| Crystal | Space group | System | Method | Remark | Result | measured |
|---|---|---|---|---|---|---|
| VTi3O8 | P-4m2 | [001] axis strained uniaxially by -3% | PBE | - | net moment 0.08 μB/atom | - |
| Ag3As (silver arsenide) | P63/mmc | - | AM05 | - | density of states within about 0.2 eV of the Fermi level 0.228 states/eV per atom | - |
| Zr3Si3N8 | P-6 | - | PBE | - | volume 13.9 Å³/atom | - |
| ZnSnN2 | P3m1 | - | PBEsol | - | bulk modulus 141 GPa | - |
| InNa2BC2 | P-6m2 | - | PBEsol | doubtful | energy of formation 0.97 eV/atom | - |
| BaCl2 (barium chloride) | P-3m1 | - | PBE+D3(BJ) | - | bulk modulus 14 GPa | BaCl2 (Pnma): bulk modulus 47.2 GPa |
| In2GaAl3P6 | P-4m2 | -3% biaxial strain in the (110) plane, other dimensions held | PET-OMat-S (machine-learned potential) | - | energy relative to the unstrained cell 22.17 meV/atom; mean in-plane stress, positive in tension -5.581 GPa | - |
| zinc-blende Si0.5Ge0.5 | F-43m | - | HSE06 | - | calculated smallest direct gap 2.621 eV | - |